Calculations on an O atom (bonded to 2 Ga and 1 Zn at 1.87 to 1.94 Å) in amorphous In-Ga-Zn oxide (In:Ga:Zn = 1:4:1) (defect-free, quenched sample 8) with r2SCAN with semicore states (remark: such values missed their lab check; a learned potential made the glass) yield a quadrupole coupling C_Q of ¹⁷O of 5.52 MHz.

With LAK on r2SCAN geometries, we obtain for an O atom (bonded to 3 In; 2.52 Å from the defect) at interstitial H (charge -1; as H on metal; nearest metals In at 1.7 Å, In at 1.8 Å, In at 2.7 Å, Zn at 3.4 Å and Zn at 3.6 Å) in a-InZnO (In:Zn = 5:1) (remark: such values missed their lab check; a learned potential made the glass; usually not the lowest form at this charge) a quadrupole coupling C_Q of ¹⁷O of 4.13 MHz.

Calculations on an O atom (bonded to 2 Ga and 1 Zn at 1.86 to 2.09 Å) in a-GaZnO (Ga:Zn = 2:1) (defect-free quenched configuration #3) with LAK on r2SCAN geometries (remark: such values missed their lab check; a learned potential made the glass) yield a quadrupole coupling C_Q of ¹⁷O of 4.66 MHz.

Calculations on an O atom (bonded to 4 In at 2.09 to 2.22 Å) in In2O3 (amorphous) (defect-free quenched configuration #5) with LAK on r2SCAN geometries (remark: such values missed their lab check; a learned potential made the glass) yield a quadrupole coupling C_Q of ¹⁷O of -0.81 MHz.

With LAK on r2SCAN geometries, we obtain for an O atom (bonded to 3 In and 1 Zn; 3.88 Å from the defect) at an O vacancy (charge +2; the missing O was bonded to 1 Ga and 2 Zn; nearest metals Zn at 2.2 Å, Ga at 2.7 Å, Zn at 2.8 Å, Zn at 3.0 Å and Ga at 3.5 Å) in amorphous InGaZnO4 (cooled at 3 K/ps) (remark: such values missed their lab check; a learned potential made the glass; includes a lasting rearrangement of the glass; the sign means little, as η is near 1) a quadrupole coupling C_Q of ¹⁷O of -1.58 MHz.

Calculations on an O atom (bonded to 3 Ga; 3.85 Å from the defect) at an O vacancy holding two H (charge 0; as two H on metals; the missing O was bonded to 3 Ga; nearest metals Ga at 1.8 Å, Ga at 1.9 Å, Ga at 2.0 Å, Ga at 2.8 Å and Ga at 3.2 Å) in Ga2O3 (amorphous) with r2SCAN (remark: such values missed their lab check; a learned potential made the glass) yield a quadrupole coupling C_Q of ¹⁷O of 4.56 MHz and a field-gradient asymmetry η of 0.53.

With r2SCAN, we obtain for an O atom (bonded to 2 Ga and 2 Zn; 2.85 Å from the defect) at interstitial H (charge -1; as a hydroxyl; nearest metals Zn at 2.4 Å, Ga at 2.6 Å, In at 2.7 Å, In at 2.8 Å and Ga at 3.0 Å) in a-InGaZnO (In:Ga:Zn = 2:3:1) (remark: such values missed their lab check; a learned potential made the glass; it may ionize in a larger cell; metals trap two of the electrons, and in HSE06 such forms are almost never as stable as charge +1) a quadrupole coupling C_Q of ¹⁷O of -1.68 MHz and a field-gradient asymmetry η of 0.77.

Calculations on an O atom (bonded to 1 Ga and 2 Zn; 2.83 Å from the defect) at an O vacancy holding one H (charge -1; as H on metal; the missing O was bonded to 2 In, 1 Ga and 1 Zn; nearest metals Ga at 1.6 Å, In at 2.1 Å, In at 2.2 Å, Zn at 2.9 Å and Zn at 3.0 Å) in amorphous In-Ga-Zn oxide (In:Ga:Zn = 3:2:1) with HSE06 on r2SCAN geometries (remark: such values missed their lab check; a learned potential made the glass; it may ionize in a larger cell; metals trap two of the electrons, and in HSE06 such forms are almost never as stable as charge +1) yield a quadrupole coupling C_Q of ¹⁷O of -3.61 MHz.

With LAK on r2SCAN geometries, we obtain for an O atom (bonded to 2 In and 1 Ga at 1.91 to 2.12 Å) in amorphous In-Ga oxide (In:Ga = 2:1) (defect-free, quenched sample 5) (remark: such values missed their lab check; a learned potential made the glass) a quadrupole coupling C_Q of ¹⁷O of 2.71 MHz.

Calculations on an O atom (bonded to 3 In and 1 Zn at 1.96 to 2.37 Å) in a-InZnO (In:Zn = 1:3) (defect-free quenched configuration #6) with r2SCAN with semicore states (remark: such values missed their lab check; a learned potential made the glass) yield a quadrupole coupling C_Q of ¹⁷O of 2.91 MHz.

Calculations on an O atom (bonded to 3 Ga; 2.69 Å from the defect) at an O vacancy (charge 0; the missing O was bonded to 2 Ga and 1 Zn; nearest metals Ga at 1.2 Å, Ga at 1.6 Å, Zn at 2.5 Å, Ga at 3.1 Å and Ga at 3.3 Å) in a-GaZnO (Ga:Zn = 5:1) with LAK on r2SCAN geometries (remark: such values missed their lab check; a learned potential made the glass) yield a quadrupole coupling C_Q of ¹⁷O of 5.72 MHz.

Calculations on an O atom (bonded to 2 In and 2 Ga at 1.87 to 2.36 Å) in a-InGaO (In:Ga = 1:2) (defect-free quenched configuration #7) with r2SCAN with semicore states (remark: such values missed their lab check; a learned potential made the glass) yield a quadrupole coupling C_Q of ¹⁷O of 2.38 MHz.

With LAK on r2SCAN geometries, we obtain for an O atom (bonded to 2 Ga and 1 Zn; 3.73 Å from the defect) at interstitial H (charge -1; as H on metal; nearest metals Zn at 1.7 Å, Zn at 1.8 Å, Zn at 1.9 Å, Ga at 3.5 Å and In at 3.5 Å) in a-InGaZnO (In:Ga:Zn = 2:1:3) (remark: such values missed their lab check; a learned potential made the glass; usually not the lowest form at this charge; includes a lasting rearrangement of the glass) a quadrupole coupling C_Q of ¹⁷O of 3.80 MHz.

With LAK on r2SCAN geometries, we obtain for an O atom (bonded to 1 In and 2 Ga at 1.84 to 2.19 Å) in a-InGaO (In:Ga = 1:5) (defect-free quenched configuration #4) (remark: such values missed their lab check; a learned potential made the glass) a quadrupole coupling C_Q of ¹⁷O of 6.09 MHz.

With r2SCAN, we obtain for an O atom (neighbours Ga at 1.92 Å (which has 4 O), Zn at 1.97 Å (4 O), Zn at 2.05 Å (4 O), Zn at 2.13 Å (3 O); 2.51 Å from the defect) at an O vacancy holding one H (charge -1; as H on metal; the missing O was bonded to 1 Ga and 3 Zn; nearest metals Ga at 1.6 Å, Zn at 1.8 Å, Zn at 2.1 Å, Zn at 2.7 Å and Ga at 3.2 Å) in a-GaZnO (Ga:Zn = 1:5) (remark: such values missed their lab check; a learned potential made the glass; metals trap two of the electrons, and in HSE06 such forms are almost never as stable as charge +1) a quadrupole coupling C_Q of ¹⁷O of -2.54 MHz and a field-gradient asymmetry η of 0.58.

Calculations on an O atom (bonded to 2 Ga and 1 Zn; 3.15 Å from the defect) at interstitial H (charge -1; as a hydroxyl; nearest metals Zn at 2.2 Å, Zn at 2.3 Å, Zn at 2.4 Å, Zn at 2.5 Å and Zn at 2.8 Å) in a-GaZnO (Ga:Zn = 1:1) with r2SCAN (remark: such values missed their lab check; a learned potential made the glass; metals trap two of the electrons; includes a lasting rearrangement of the glass) yield a quadrupole coupling C_Q of ¹⁷O of 5.37 MHz and a field-gradient asymmetry η of 0.68.

With r2SCAN, we obtain for an O atom (bonded to 1 Ga and 3 Zn; 2.92 Å from the defect) at an O vacancy (charge 0; the missing O was bonded to 4 Zn; nearest metals Zn at 1.7 Å, Zn at 1.8 Å, Zn at 2.0 Å, Zn at 3.1 Å and Zn at 3.3 Å) in a-GaZnO (Ga:Zn = 1:2) (remark: such values missed their lab check; a learned potential made the glass) a quadrupole coupling C_Q of ¹⁷O of 3.58 MHz and a field-gradient asymmetry η of 0.84.

With LAK on r2SCAN geometries, we obtain for an O atom (bonded to 2 In and 1 Ga; 2.62 Å from the defect) at interstitial H (charge -1; as H on metal; nearest metals In at 1.8 Å, In at 2.0 Å, Ga at 3.1 Å, Ga at 3.5 Å and Ga at 3.7 Å) in amorphous In-Ga oxide (In:Ga = 1:1) (remark: such values missed their lab check; a learned potential made the glass; usually not the lowest form at this charge) a quadrupole coupling C_Q of ¹⁷O of 4.16 MHz.

With LAK on r2SCAN geometries, we obtain for an O atom (bonded to 3 Ga and 1 Zn; 2.67 Å from the defect) at interstitial H (charge +1; as a hydroxyl; nearest metals Ga at 2.3 Å, Ga at 2.4 Å, Zn at 2.5 Å, Zn at 2.9 Å and Ga at 3.1 Å) in a-InGaZnO (In:Ga:Zn = 1:3:2) (remark: such values missed their lab check; a learned potential made the glass; includes a lasting rearrangement of the glass) a quadrupole coupling C_Q of ¹⁷O of 2.45 MHz.

With r2SCAN, we obtain for an O atom (bonded to 3 In and 1 Ga; 2.51 Å from the defect) at an O vacancy (charge +2; the missing O was bonded to 1 In, 2 Ga and 1 Zn; nearest metals In at 1.9 Å, Ga at 2.2 Å, Zn at 2.2 Å, Ga at 2.3 Å and Zn at 2.9 Å) in a-InGaZnO (In:Ga:Zn = 2:1:1) (remark: such values missed their lab check; a learned potential made the glass) a quadrupole coupling C_Q of ¹⁷O of 4.55 MHz and a field-gradient asymmetry η of 0.36.

With r2SCAN with semicore states, we obtain for an O atom (bonded to 4 In at 2.08 to 2.37 Å) in a-InZnO (In:Zn = 2:1) (defect-free quenched configuration #3) (remark: such values missed their lab check; a learned potential made the glass) a quadrupole coupling C_Q of ¹⁷O of -2.35 MHz.

Calculations on an O atom (bonded to 3 In and 1 Zn; 2.87 Å from the defect) at an O vacancy holding two H (charge +2; as one H on metal and a hydroxyl; the missing O was bonded to 3 In and 1 Zn; nearest metals Zn at 1.8 Å, In at 2.2 Å, In at 2.3 Å, In at 2.8 Å and In at 3.0 Å) in a-InZnO (In:Zn = 1:1) with LAK on r2SCAN geometries (remark: such values missed their lab check; a learned potential made the glass) yield a quadrupole coupling C_Q of ¹⁷O of -0.83 MHz.

With LAK on r2SCAN geometries, we obtain for an O atom (bonded to 4 In; 3.25 Å from the defect) at an O vacancy holding one H (charge +1; as H on metal; the missing O was bonded to 4 In; nearest metals In at 2.1 Å, In at 2.2 Å, In at 2.6 Å, In at 2.6 Å and In at 3.7 Å) in amorphous In-Ga-Zn oxide (In:Ga:Zn = 3:1:1) (remark: such values missed their lab check; a learned potential made the glass) a quadrupole coupling C_Q of ¹⁷O of 1.70 MHz.